Task: estimate the r2SCAN result for an O vacancy with added 2 H near the interface of amorphous HfO2 on amorphous In2O3 (1.3 Å into the amorphous In2O3 from interface 1) (remark: one site in one model; a nearby site is lower; a lower state of another sort isn't counted; a lower structure may be missing; the passivant doesn't stay bonded at the defect; not checked against measurements).
Answer: energy gained by binding 2 separate interstitial H atoms from 4.9 Å into a-In2O3 (positive if bound), EF at the top of the a-In2O3 valence band -2.05 eV, Eb (positive = bound) vs. 2 isolated interstitial H atoms 4.9 Å into a-In2O3, EF at midgap of a-In2O3 -2.05 eV and binding energy relative to 2 separated H interstitials 4.9 Å deep in amorphous In2O3 (positive for binding), with the Fermi level at the a-In2O3 CBM -2.05 eV